Calculated properties

HSE06 hybrid DFT predicts that the Ca–As complex (Ca_Ga–As_N) in GaN (charge +2, spin 1/2, about C1 symmetry, nucleus: As with 1 N at 1.88 Å and 2 Ga at 2.36 to 2.38 Å, part of the defect and with the most spin) (remark: the isotropic part lacks core polarization; in a test radical the isotropic part was over 25% off the all-electron value) has a principal ⁷⁵As hyperfine value (smallest in size) of -79.5 MHz, a principal ⁷⁵As hyperfine value (middle in size) of -83.3 MHz and a principal ⁷⁵As hyperfine value (largest in size) of 459 MHz.

RPBE//rev-vdW-DF2 predicts that Rh(C2H4)2(acac)* on Rh(211) with 7.3 pre-adsorbed CO* per nm² (1.78 nm² cell, acac: acetylacetonate) (remark: the same calculation in rev-vdW-DF2 missed its lab check on clean surfaces) has an adsorption energy (negative if bound) of 1.14 eV.

PBEsol on HSE06 geometries predicts that the La–Al complex (La_Zr–Al_Zr) in ZrHfO4 (Pc) (polar orthorhombic phase, Hf and Zr in alternate (001) planes, charge -1, spin 1/2, about C1 symmetry, nucleus: Zr with 7 O at 2.06 to 2.22 Å, 2.15 Å from the atom with the most spin) (remark: this charge is never the stable one; the isotropic part lacks core polarization) has an axial ⁹¹Zr hyperfine coupling b (A∥ = a + 2b) of 0.18 MHz.

r2SCAN+rVV10 gives wurtzite-phase AlN in which 25% of the cations are replaced by magnesium and 25% by hafnium, with the substituents filling neighboring basal cation layers one by one (Al24Mg12Hf12N48 supercell, zero stress) a density of 5.382 g/cm³, an effective polar phonon frequency (perpendicular to c) of 579 cm-1 and an effective polar phonon frequency (along c) of 549 cm-1.

HSE06-D3(BJ)//r2SCAN+rVV10 predicts that the reaction Ca* + 2 F* + 2 Si(CH3)3(OCH3)(g) → Ca vacancy + Ca(OCH3)2(g) + 2 SiF(CH3)3(g) at a top Ca atom (originally bonded to 7 F) on CaF2(111) surface (in-plane supercell area: 1.52 nm2) (remark: r2SCAN+rVV10 missed its lab check on which materials etch) has an overall reaction energy per atom removed of 6.71 eV.

rev-vdW-DF2 predicts that an ordered monolayer of the sulfonic acid C6H6O3S (R-SO3H → RSO3* + ½ H2, R = phenyl) on bare TiN(100) (remark: this kind of calculation missed its lab check) has a packing density with the lowest energy per molecule (out of 3.2, 3.74 and 4.48) of 3.20 molecules/nm².

DFT (PBEsol) gives polar o-ZrO2 with 6.25% of the cations replaced by La and 1.56% of the O sites left vacant as compensation ((111)-oriented film at -2% epitaxial strain, biaxial, one Zr30La2O63 special quasirandom structure, uniform switching through the Pbcm phase, oxygen ions passing through the cation planes) (remark: the same calculation in r2SCAN+rVV10 missed its lab check; real films switch at far lower fields) an intrinsic coercive field from the path's steepest slope (forward) of 13.2 MV/cm and an intrinsic coercive field from the path's steepest slope (backward) of 13.2 MV/cm.

r2SCAN+rVV10 predicts that an N atom (bonded to H and 2 C, and to Co of the surface) of intact adsorbed HNMe2 on adsorbate-free Co (0001) facet (coverage 1.19 × 10¹⁴ cm⁻²) has a bond length N-H of 1.02 Å, a bond length N-C of 1.47 Å, a bond length N-Co (to the surface) of 2.12 Å and a height above the adsorbate-free surface's top heavy atom of 2.3 Å.

G0W0@ωB97X-D3(BJ)//ωB97X-D3(BJ) gives gaseous ZnCl2 (name: zinc dichloride) a binding energy of occupied level 1 (counted from the highest, with levels of like energy grouped) of 11.9 eV.

HSE06 hybrid DFT predicts that the N–Ti complex (N_i–Ti_Hf) in monoclinic HfO2 (P2_1/c) (overall spin moment 0 μB when the defect charge is +3, 1 μB when it is +2, metastable arrangement when it is +3) (remark: the host also self-traps holes; such barriers missed their lab check, and real ones can be far lower) has a classical capture barrier from the configuration-coordinate curves (hole capture at charge +2) of 0.00 eV and a Marcus capture barrier (hole capture at charge +2) of 0.00 eV.

optB88-vdW//rev-vdW-DF2 gives CH3 on Co/Si-terminated CoSi(100) with 0.6 iPr-dad nm⁻² preadsorbed (1.56 nm² cell, iPr-dad: 1,4-diisopropyl-1,4-diazabutadiene) (remark: the same calculation in rev-vdW-DF2 missed its lab check on clean surfaces) an adsorption energy (negative if bound) of -2.26 eV.

r2SCAN meta-GGA predicts that an O atom (bonded to 3 In; 3.75 Å from the defect) at an O vacancy holding one H (charge -1; as H on metal; the missing O was bonded to 2 In and 2 Zn; nearest metals Zn at 1.9 Å, In at 1.9 Å, Zn at 2.4 Å, In at 2.6 Å and Zn at 3.0 Å) in amorphous In-Zn-O with In:Zn = 1:2 (remark: not checked against measurements; a learned potential made the glass; it may ionize in a larger cell; metals trap two of the electrons, and in HSE06 such forms are almost never as stable as charge +1; without the cell's charged background, about 0.2 eV higher per unit of positive charge; with the core hole its sign may differ) has an initial-state O 1s binding-energy shift (relative to its element's mean in the defect-free film) of -0.53 eV and an initial-state O 1s binding-energy shift (relative to the same atom without the defect) of -0.05 eV.

r2SCAN with half a core hole gives an O atom (neighbours Ga at 1.88 Å (which has 4 O), Zn at 2.00 Å (4 O), Zn at 2.06 Å (4 O), In at 2.37 Å (7 O)) in amorphous oxide with a metal composition of In:Ga:Zn = 1:2:1 (defect-free, melt-quenched sample 5, broadened by 1 eV, energy scale aligned to the experimental peak of ZnO) (remark: such values missed their lab check; a learned potential made the glass) an onset of the O K-edge absorption (where the cross-section reaches 0.25 Mb) of 532.33 eV, a centroid of the O K-edge absorption (over 528 to 548 eV) of 538.69 eV, a peak energy of the O K-edge absorption (1st of 2 peaks) of 537.7 eV and a peak energy of the O K-edge absorption (2nd of 2 peaks) of 544.0 eV.

r2SCAN+rVV10 predicts that a C atom (in C8H24N4Ta; bonded to 3 H and N; one of 8 alike) of reacted Ta(NMe2)5 (split into C8H24N4Ta (on Ge) and C2H6N (on Ge)) on bare Ge(100), with buckled dimers (p(2×2)) (coverage 0.78 per nm²) (remark: other products may be lower) has a shortest bond length C-H of 1.09 Å, a longest bond length C-H of 1.10 Å, a bond length C-N of 1.45 Å and a height above the adsorbate-free surface's top heavy atom of 5.4 Å.

PBE0-D3(BJ) on r2SCAN+rVV10 geometries predicts that one CO2 molecule in BSG dielectric containing four boron atoms per 15 silicon atoms (represented by Si30B8O72) (at the minimum-energy site of one simulation cell, centre 3.32 Å from the closest atom of the guest-free glass, closest contact O···O = 3.08 Å) (remark: not checked against measurements; the glass is a bond-switching model) has a solution energy (from the free gas, negative if bound) of -0.41 eV.

DFT (PBEsol) gives diffusion of the interstitial H along the coincidence interface of RuAl(110) with Ta-terminated WC-type TaN(0001) (commensurate 6:10 interface supercell, rotated 24.7°, TaN strained 1.6%/-0.5%) (remark: the same calculation in r2SCAN missed its lab check; an idealized interface) a segregation energy from the same defect in bulk RuAl (negative if bound) of -0.42 eV.